Simulation summary

| crystal | symmetry | system | method | result |
|---|---|---|---|---|
| Mg2Rh3In | P4/mmm | (101) surface, 11.9 Å film | DFT (PBEsol) | density of states within about 0.2 eV of the Fermi energy 0.600 states/eV per atom |
| LaTlI | P-3m1 | - | r2SCAN+D3(BJ) | hole eff. mass (directional harmonic avg.) 0.470 mₑ |
| YGaI₄ | C2/m, #12 | sheet, 3 monolayers | TASK | E_vac − E_CBM 3.2 eV |
| BiTeCl | P6₃mc, #186 | sheet, number of layers: 1 | DFT (LDA) | cleavage energy 0.3 J m⁻² |
| ordered PbSe₀.₃₇₅Te₀.₆₂₅ | P4̄m2, #115 | neutral Te monovacancy (site 4 of 4), calculated in a cell of 32 atoms | HLE16 | calculated maximum gap around the Fermi energy 0.471 eV; calculated gap between the highest occupied and lowest unoccupied levels 0.000 eV |
| AgTl₂I₃ | R3̄, #148 | Te-for-I substitution (1-fold site), 1 out of 18 | hybrid DFT (HSE06) | ΔE_sub 2.0 eV |
| ordered HfSb₀.₂₅As₀.₂₅P₀.₅(112̄0) surface | P6̄m2, #187 | slab thickness = 3.7 Å | PET-OMAD-S (machine-learned potential) | surface energy per unit area 1.4 J m⁻² |
| ordered Al₀.₇₅Ga₀.₂₅GeSe | Pm, #6 | - | rVV10 | volume per atom 25 Å3/atom |